r²SCAN gives TiNb₂Co in #44 (using the TiMo₂Co cell parameters) (remark: doubtful: the cells may be in different spin or electronic states, so their differences needn't come from the stated change) a density of states within about 0.2 eV of the Fermi level of 1.065 states/eV per atom. SevenNet-l3i5 (machine-learned potential) gives BaRh₂Sn₂ in #139 a formation energy of -0.63 eV/atom. r2SCAN+rVV10 predicts that InAl₄Sb₄P in #8 (remark: doubtful: it includes the strain energy of another functional's geometry) has a formation energy of -0.28 eV/atom. LAK gives Pd₂ZnAl in #123 a density of states within about 0.2 eV of the Fermi level of 0.355 states/eV per atom and a mean Fermi velocity of 8.413 10⁵ m/s. SevenNet-l3i5 (machine-learned potential) predicts that InAl₄P₅ in #82 has a shear modulus (Hill average) of 38.58 GPa, a Young's modulus (Hill average) of 98.89 GPa, an elastic constant C11 of 118.0 GPa, an elastic constant C12 of 48.40 GPa, an elastic constant C13 of 59.01 GPa and an elastic constant C33 of 109.9 GPa. vdW-DF3-opt1 predicts that Pt₈Ag in #139 has a formation energy of 0.02 eV/atom. LDA predicts that TiCoIrSn in #119 (remark: doubtful: the average over energy may be far from the value at the Fermi level itself, and can even change the other way) has a density of states within about 0.2 eV of the Fermi level of 0.766 states/eV per atom and a mean Fermi velocity of 1.759 10⁵ m/s. B3LYP gives orthorhombic tridymite (SiO2) in C2221 a calculated band gap of 7.61 eV. In experiments on SiO2 (amorphous, fused silica), the band gap is 8.7 eV. GGA-PBEsol gives half-Heusler TaFeSb a formation energy of -0.36 eV/atom. Tersoff (force field) predicts that Si₅C₃ in #160 (uniaxial strain ε = -1% along [0001]) has a lowest optical phonon at the zone centre (negative if imaginary) of 132.1 cm⁻¹. HSE06 predicts that CoSi₂ in #140 (remark: without LO-TO splitting) has a highest zone-center phonon frequency of 444 cm-1. GGA-PBEsol predicts that hexagonal Mg₃BN₃ (biaxially strained by +1.6% in the (101̄0) plane) (remark: without LO-TO splitting) has a highest zone-center phonon frequency of 1796 cm-1.